PBEsol run on VCrB2 (space group #8) finished: formation energy = -0.74 eV per atom
MACE-MPA-0 (machine-learned potential) run on CrRu5 (space group Cmmm) finished: bulk modulus = 292 GPa
HSE06 run on Mg2GeO4 (space group I-42d) finished: computed band gap = 5.17 eV; vs experiment: Mg2GeO4 (spinel, Fd-3m): optical gap 5.1 eV (film, spectroscopic ellipsometry)
rVV10 run on C18H4F4N4O4 (space group P-1) finished: hole mass (harmonic mean over directions) = 5.219 m_e
PBEsol run on barium titanium selenide (space group #156) finished: elastic Debye temperature = 218.6 K
PBEsol run on Rb2Ag6SnGe (space group #160) finished: volume = 25.9 Å³ per atom
MACE-MPA-0 (machine-learned potential) run on CdZn7S6Se2 (space group #156) finished: lowest optical phonon at the zone centre (negative if imaginary) = 26.74 cm⁻¹
LDA run on SrRu2Ge2 (space group #139) finished: density of states within about 0.2 eV of the Fermi level = 0.512 states/eV per atom